Simulation summary

Compound; System; Theory; Remark; Electron transfer from the lower layer to the upper [×10¹² cm⁻²]
a bilayer of WSSe (S-W-Se from the bottom) on WSSe (Se-W-S from the bottom) in AbA BcB stacking; under a vertical pressure of 8 GPa, sites lettered from the bottom, anions in capitals; r2SCAN+rVV10; not checked against measurements; 6.27